| Compound | Space group | System | Method | Remark | Formation energy [eV] |
|---|---|---|---|---|---|
| trigonal Pd2LaBaAs2 | P-3m1, no. 164 | neutral antisite Pd on the As sublattice, relative to the pure elements, supercell of 24 atoms | r2SCAN+SOC | doubtful: it includes the strain energy of another functional's geometry | 2.27 |
| rhombohedral Nb2HfTi2C5 | R3m, no. 160 | neutral vacant Hf site, relative to the pure elements, supercell of 40 atoms | DFT (PBEsol) | doubtful: the cell's symmetry or starting geometry may have kept it from a lower structure | 7.90 |
| hexagonal Sn3Ru2Ti3 | P-62m, no. 189 | neutral antisite Sn on the Ru sublattice, relative to the pure elements, supercell of 24 atoms | DFT (PBEsol) | - | 1.36 |
| YGa6AlN8 | P-42m | neutral Al-on-Ga antisite (site 1 of 3), 32-atom cell, from the pure elements | r2SCAN meta-GGA | - | -1.92 |
| zinc-blende GaN | F-43m | neutral N interstitial, 32-atom cell, Ga-rich | r2SCAN+D4 | doubtful: it includes the strain energy of another functional's geometry | 6.38 |
| shandite-type Sn2Co3S2 | - | neutral vacant Sn site (8-fold site), relative to the pure elements, supercell of 28 atoms | PET-OMat-S (machine-learned potential) | - | 1.68 |
| monoclinic Nb2TaP3 | Cm, no. 8 | neutral P self-interstitial, relative to the pure elements, supercell of 48 atoms | r2SCAN+SOC | doubtful: it includes the strain energy of another functional's geometry | 3.39 |
| orthorhombic Si3C | Cmcm, no. 63 | neutral O at an interstitial site, C-rich case, periodic cell with 32 atoms | r2SCAN meta-GGA | - | -3.13 |
| trigonal GaInSeTe | P3m1, no. 156 | neutral antisite Ga on the In sublattice (site 3 of 3), relative to the pure elements, supercell of 36 atoms | SevenNet-0 (machine-learned potential) | doubtful: it includes the strain energy of another functional's geometry | -0.22 |
| tetragonal Ga5AuLa | P4/mmm, no. 123 | neutral vacant Au site, relative to the pure elements, supercell of 28 atoms | HSE06 hybrid DFT | doubtful: it includes the strain energy of another functional's geometry | 1.37 |
| rhombohedral La8P3Se5 | R-3m, no. 166 | neutral vacant Se site (site 2 of 3), relative to the pure elements, supercell of 32 atoms | rMS-RPBEl | doubtful: it includes the strain energy of another functional's geometry | 4.54 |
| In4As3Sb | Pmm2 | neutral Li interstitial, 32-atom cell, from the pure elements | r2SCAN meta-GGA | doubtful: the k-mesh, or the interpolation on it, may be too coarse | -0.52 |
| ScAgGa | P-6m2 | neutral Sc vacancy, 36-atom cell, from the pure elements | HSE06 hybrid DFT | doubtful: it includes the strain energy of another functional's geometry | 2.49 |
| tetragonal NiPtFe2 | I4/mmm, no. 139 | neutral vacant Pt site, relative to the pure elements, supercell of 32 atoms | HSE06 hybrid DFT | doubtful: it includes the strain energy of another functional's geometry | 2.57 |
| Sr2GaAl7 | P-4m2 | neutral Al-on-Ga antisite, 40-atom cell, from the pure elements | optB88-vdW | doubtful: it includes the strain energy of another functional's geometry | 0.10 |
| tetragonal GaInB2N4 | I-42m, no. 121 | neutral antisite Ga on the B sublattice, relative to the pure elements, supercell of 72 atoms | vdW-DF2 | doubtful: it includes the strain energy of another functional's geometry | 1.52 |